Simulation summary

Formula, System, Method, Remark, Result
Co(0001) at full monolayer H* coverage on fcc sites, "butanethiol adsorbed, 0.84 nm² surface unit cell", r2SCAN+rVV10, -, change in the cell's dipole moment on adsorption (positive if its positive end points outward) -0.01 e Å; change in work function upon adsorption 0.03 eV; zero-point vibrational energy correction to E_ads 0.01 eV; molar entropy of adsorption (harmonic) at 250 °C and 1 bar -163 J/(mol K)
"native oxide of tungsten, modeled as amorphous WO3 with 4.1 OH per nm²", "(dimethylamino)trimethylsilane adsorbed, 1.46 nm² surface unit cell", r2SCAN+rVV10, one patch of a glass that a learned potential made, change in the cell's dipole moment on adsorption (positive if its positive end points outward) 0.56 e Å; zero-point vibrational energy correction to E_ads 0.12 eV; molar entropy of adsorption (harmonic) at 250 °C and 1 bar -219 J/(mol K)
"amorphous SiO2 with 4.1 OH per nm², carrying the product of O-H* + Ru(dmpd)2 → O-Ru(dmpd)* + Hdmpd", "H2 adsorbed, 1.45 nm² cell", r2SCAN+rVV10, one patch of a glass that a learned potential made; the precursor's own reaction is doubtful; the slab has a lower form, change in the cell's dipole moment on adsorption (positive if its positive end points outward) 0.02 e Å; zero-point vibrational energy correction to E_ads 0.17 eV; molar entropy of adsorption (harmonic) at 250 °C and 1 bar -124 J/(mol K)
W(110) with a (2×1) overlayer of 0.5 ML O in threefold hollow sites, "tetrakis(ethylmethylamido)hafnium adsorbed, 1.13 nm² surface unit cell", r2SCAN+rVV10, crowded by its periodic images, change in the cell's dipole moment on adsorption (positive if its positive end points outward) 1.01 e Å; change in work function upon adsorption -1.64 eV; zero-point vibrational energy correction to E_ads 0.16 eV; molar entropy of adsorption (harmonic) at 250 °C and 1 bar -311 J/(mol K)